DFT results

Na₃LuI₆ in R3; PET-MAD-S 1.6+D3(BJ) (machine-learned potential); volume 36.6 Å^3/atom
ScInS₂ in R3m, -1.2% biaxial strain parallel to (0001); HSE06; lattice strain Δd/d0 of the (0001) planes 0.518 %
MgHgSe₂ in I4̄2d; HSE06; computed bandgap 1.64 eV
zinc-blende beryllium sulphide, +2% biaxial strain in (110), no Poisson relaxation; OFR2; energy difference ΔE with respect to the unstrained lattice 7.851 meV per atom; average of the two in-plane principal stresses (tension taken as positive) 4.365 GPa
SrCaZnAs₂ in Cmc2₁, +1.6% biaxial strain parallel to (100); PBEsol; volume 24.9 Å^3/atom
ScGaN₂ in R3̄m, +1.6% strain applied along the [112̄0] axis; r2SCAN; volume 10.5 Å^3/atom
Rb₃AuI₂ in Immm; PET-OMAD-S (machine-learned potential); formation energy -1.07 eV per atom
WAg₂Cu in P4/mmm; PBEsol; near-Fermi-level density of states (DOS, window half-width ≈ 0.2 eV) 0.585 states/eV per atom; isotropic shear modulus μ (Hill approximation) 55.03 GPa; VRH-averaged elastic modulus E 149.6 GPa; elastic stiffness coefficient c11 320.9 GPa; elastic stiffness coefficient c12 101.2 GPa; elastic stiffness coefficient c13 140.4 GPa